We ran DFT (r2SCAN) on N_i in monoclinic hafnium oxide (space group No. 14) (total spin moment of 0 μB in the +3 charge state and 1 μB in the +2 charge state) (remark: a lower electronic state was found; such energies were too low in their lab check) and found that its vertical emission energy for recombination of a conduction band electron with the defect in charge state +3 is 3.14 eV.